{"formula": "WMoS4 (tungsten molybdenum sulfide)", "sg": "P-3m1", "case": "(0001)-oriented surface, S-terminated, with Mo, S, S and W beneath", "xc": "r²SCAN+rVV10", "surface formation energy [J/m²]": 0.2}
{"formula": "ScCo2CP", "sg": "Cmcm", "case": "(001)-oriented surface, ScP-terminated, with Co beneath and, on the other side, Co-terminated, with C beneath", "xc": "r²SCAN", "mean surface energy γ [J/m²]": 2.30, "average of the principal surface stresses (mean of both faces, tension positive) [N/m]": 2.6}